optB88-vdW//rev-vdW-DF2 predicts that the reaction Ru(EtCp)(dmpd)* + H* → Ru(EtCp)* + Hdmpd* on Ru(10-11) (Hdmpd: 2,4-dimethyl-1,3-pentadiene, dmpd: 2,4-dimethylpentadienyl) (remark: this method puts whole depositions too far uphill) has an energy of reaction with all species adsorbed separately of -2.92 eV.
ωB97M-V/SMD//B3LYP-D4 with no outer waters predicts that the aqueous conversion of [TaO(OH)4(H2O)]⁻ (distorted octahedral, singlet) to [Ta(OH)6]⁻ (octahedral, singlet) (liquid water as the balancing species) (remark: not checked against measurements) has a ΔG°(25 °C) of -2.2 kJ/mol.
PBE0-D3(BJ)//ωB97X-D3(BJ) predicts that an intermediate in the gas-phase ligand metathesis TaBr5 + AlH(CH3)2 → TaHBr4 + Al(CH3)2Br (spin singlet, original and newly formed bonds coexisting) (remark: not checked against measurements) has a H_rel (298 K, separated reactants as zero) of -143.2 kJ/mol.
harmonic transition-state theory on optB88-vdW//rev-vdW-DF2 predicts that SiIN(CH3)2* → N(CH3)2* + SiI* on the Si-terminated C49-TiSi2(021) surface (a < c < b) (remark: the same calculation in rev-vdW-DF2 missed its lab check on barriers) has a log10 k_f(200 °C) in s⁻¹ of 10.2, a log10 k_f(300 °C) in s⁻¹ of 10.7, a log10 k_f(400 °C) in s⁻¹ of 11.1 and a log10(k_rev/s⁻¹) at 300 °C, per site at unit coverages of 7.4.
RPBE at r2SCAN's lattice gives Al-site Hf complexed with the H interstitial in α-Al2O3 (charge -2, C1 symmetry, local vibrational mode: the 3rd highest of 3, a bend or wag of H across its bonds to Al and Hf) a mode frequency (harmonic) of 1074 cm⁻¹.
RPBE ΔSCF on r2SCAN+rVV10 geometries predicts that a C atom (bonded to 2 C and 2 Co) of intact adsorbed dicobalt hexacarbonyl tert-butylacetylene on clean Rh(111) surface (coverage 1.01 × 10¹⁴ cm⁻²) (remark: not checked against measurements; at best metastable, as a reacted form is lower) has a core-level C 1s binding-energy shift (relative to C bonded to 2 C and 2 Co in gaseous CCTBA, after adding the adsorbate-free surface's work function) of -1.53 eV.
ωB97M-V//ωB97X-D3(BJ) predicts that the reaction MgFCl(g) + e⁻ → MgCl⁻(g) + F(g) (remark: not checked against measurements) has a thermochemical threshold E_th(0 K) of 4.37 eV.
rev-vdW-DF2 predicts that 4 ML WSe2 with layer sequence (AbA)(BcB)(CaC)(AbA) (stacking listed bottom to top, anions in uppercase) (remark: not checked against measurements) has an in-plane lattice parameter a constrained to the monolayer value of 3.299 Å, an interlayer adhesion energy per interface of 22.45 meV/Å², an out-of-plane potential difference (top minus bottom, in vacuum) of -160.5 mV and an out-of-plane polarization P_2D (positive upward) of -1.421 pC/m.
RPBE + transition-state theory with r2SCAN vibrations gives the Cu vacancy on Al-terminated C2/m CuAl(11-1) (top atoms shifted to the lowest form found in the cut's own cell, cell with β = 125°) (remark: the same calculation in r2SCAN missed its lab check on pure metals' adatoms; its lowest form is Al vacancy plus Al on Cu's site; a lower path may exist; this form of the face wouldn't be stable in equilibrium) a log10 D of the defect itself, not weighted by its concentration, in cm²/s at 300 °C across [1-10] of -16.3.
r2SCAN + T-matrix and Boltzmann transport gives B-site Mg in zinc-blende BP (F-43m, No. 216) (q = -1, defect density 1×10²⁰ cm⁻³, without phonon-carrier scattering) (remark: this method missed its lab check on dopants that give free carriers) a κ_lat at 300 K with the defects modeled as pure mass disorder of 392 W/m-K and a κ_lat at 300 K with the defect modeled as a pure force-constant perturbation of 178 W/m-K.
ωB97M-V//ωB97X-D3(BJ) gives the FeF2 + O⁺ + 2e⁻ channel in the electron ionization of gas-phase FeOF2 (remark: not checked against measurements; the double hybrid and the other functionals disagree) a thermochemical threshold E_th(0 K) of 15.64 eV.
PBE0-D3(BJ)//ωB97X-D3(BJ) predicts that the gas-phase dissociative electron attachment e⁻ + ZnCl(OtBu) → ZnCl + OtBu⁻ (remark: not checked against measurements) has a thermochemical threshold E_th(0 K) of 1.78 eV.
r2SCAN-D4/SMD//B3LYP-D4 predicts that the aqueous cleavage of the Al-O bond of [Al(OH)3-OSi(OH)3]⁻ (a cluster model of a silicate of Al) by H2O2 (keeping its O-O bond) (with 3 extra explicit water molecules and 1 M etchant, route where the new group first attaches to the metal) (remark: this method missed its lab check; includes the metal's uptake of water; the metal may hold too few waters; forms with a further bridge, which can be much lower, were left out) has a free energy of the pre-reaction complex with respect to the isolated reactants at 25 °C of -14.4 kJ/mol, a free energy of activation from the separated reactants to the first transition state at 25 °C (Al–O bond formation with 3 hydrogen transfers) of 43.0 kJ/mol, a Gibbs free energy of the first intermediate (bond intact, new non-water ligand on the metal) relative to the separated reactants at 25 °C of -4.4 kJ/mol, a relative Gibbs energy of TS2 (2 H transfers, 25 °C, separated reactants = 0) of 43.5 kJ/mol, a ΔG of the second intermediate vs. separated reactants (bond intact, new ligand other than H2O on the metal, 25 °C) of 35.6 kJ/mol and a ΔG(separated reactants → product complex) at 25 °C of 14.9 kJ/mol.
CCSD(T)//ωB97X-D3(BJ) predicts that the gas-phase dissociative ionization e⁻ + IrMe → Ir + CH3⁺ + 2 e⁻ (remark: not checked against measurements) has a thermochemical threshold E_th(0 K) of 12.67 eV.
PBEsol ΔSCF on r2SCAN+rVV10 geometries gives a Si atom (bonded to 3 C and Cl) of intact adsorbed SiMe3Cl on clean monoclinic ZrO2(-111) slab (coverage 0.75 × 10¹⁴ cm⁻²) (remark: its lab check passed, but had no case like this; at best metastable, as a reacted form is lower) a binding energy E_b of the silicon 2p3/2 level with respect to the vacuum level of the surface without adsorbates (calibrated to one measured line) of 106.70 eV.
r2SCAN + Landauer transport gives the bcc Ta(110) / L12 Al3Sc(111) junction (layers listed bottom to top, 23:6 commensurate supercell, up to 1.9% strain, close-packed directions misaligned by 9° between successive crystals) (remark: this method missed its lab check on sharp joins of pure metals; an idealized interface) an area-specific resistance of 1.44 fΩ m², a mean electron reflectance for upward incidence from the lower Ta of 77.8 %, a mean electron reflection probability, upper Al3Sc side of 30.5 % and a ballistic Landauer conductance per unit area of 0.3775 ×10¹⁵ S/m².
r2SCAN meta-GGA predicts that an additional F atom in a-Ti35Al15N50 (in one cell, at the highest saddle of the easiest endless path, with nearby atoms Ti 2.00, Al 2.27, N 2.28 Å away) (remark: a learned potential made the glass) has an imaginary vibrational frequency of F in the fixed host (lowest of three modes) of 82 cm⁻¹, a frozen-host F vibrational frequency ν_2 (second of three in ascending order) of 303 cm⁻¹ and a frequency of the highest of three localized F vibrations with the host held fixed of 427 cm⁻¹.
r2SCAN ΔSCF on r2SCAN+rVV10 geometries predicts that a Cl atom (bonded to Al, and to Ru of the surface; one of 2 alike) of intact adsorbed AlCl3 on bare RuAl(110) surface (coverage 1.00 × 10¹⁴ cm⁻²) (remark: its lab check passed, but had no case like this; at best metastable, as a reacted form is lower) has a Cl 2p3/2 core-level binding energy (CLBE, Fermi-level reference, aligned to one measured peak) of 198.86 eV.
scalar-relativistic MP2 gives an isolated neutral Mo–Pt atom pair (lowest-energy electronic solution found, classical scattering integral over the repulsive part of the pair potential, energy as E_CM) (remark: not checked against measurements; far from CCSD(T), as second order isn't enough) a transport cross section at 100 eV of 4.92 Å², a transport cross section at 300 eV of 3.34 Å², a transport cross section at 1000 eV of 1.99 Å² and a transport cross section at 3000 eV of 1.12 Å².
transition-state theory on PBE0-D3(BJ) predicts that the gas-phase reaction SiH2(NHtBu)2 + NH3 → SiH2(NH2)(NHtBu) + tBuNH2 (remark: not checked against measurements; the barrier from the reactants' complex may be much higher) has a log10 of the reaction frequency per molecule (s⁻¹) in 100 Pa of co-reactant at 200 °C of -9.5, a log10 of the reaction frequency per molecule (s⁻¹) in 100 Pa of co-reactant at 300 °C of -7.5 and a log10 of the reaction frequency per molecule (s⁻¹) in 100 Pa of co-reactant at 400 °C of -6.1.
r2SCAN meta-GGA gives the Cl dopant at the O site of amorphous In-Ga-O with cation ratio In:Ga = 1:5 (charge -1, as a chloride ion, with two electrons trapped near it, with Cl bonded to Ga at 2.29 Å, Ga at 2.31 Å) (remark: a learned potential made the glass) a highest harmonic wavenumber of the defect with the host atoms frozen of 289 cm⁻¹ and a QTAIM charge of that Cl atom of -0.63 e.
ωB97X-D3(BJ) predicts that gaseous CrO2H(OiPr) (name: hydrido(isopropoxo)dioxochromium) has a minimum Cr–O distance between central atom and ligand of 1.545 Å, a maximum Cr–O distance (central atom to ligand) of 1.706 Å, a distance between the central Cr atom and a coordinating H atom of 1.553 Å, a smallest H–Cr–O bond angle of 101 deg, a widest H–Cr–O angle of 106 deg and a minimum O-Cr-O angle of 113 deg.
transition-state theory on r2SCAN+rVV10 gives the reaction O-H* + HfCl4 → O-HfCl3* + HCl at a full inhibitor layer of acetic acid (bound by AcOH + OH* → C2H3O2* + H2O; 3.8 per nm²), less one molecule per cell, on non-crystalline RuO2 skin on Ru(0001) carrying 3.8 OH groups per nm² (native oxide of ruthenium, modelled) (1.57 nm² periodic slab, gas held at 10 Pa) (remark: not checked against measurements; from a constrained structure, not a true saddle; one patch of a glass that a learned potential made; the reference layer relaxed to a lower form; the true top may be higher; with estimated vibrations) an Arrhenius activation energy for reaction from the adsorbed state (250 °C) of 0.71 eV, a log10(A / s⁻¹) for the reaction from the adsorbed state at 250 °C of 13.1, a log k (base 10, k in s⁻¹) for the surface reaction from the adsorbed state at 250 °C of 6.3 and a log10 of the reaction probability per impingement at T = 250 °C of 0.0.
r2SCAN+rVV10//rev-vdW-DF2 predicts that Ni(acac)2 adsorbed on Ni/Si-terminated NiSi(111) precovered with 1.3 acac per nm² (1.54 nm² cell, acac: acetylacetonate) (remark: the same calculation in rev-vdW-DF2 missed its lab check on clean surfaces; it binds differently on the clean surface) has a shift in adsorption energy vs. the clean surface (positive if weaker) of 0.91 eV.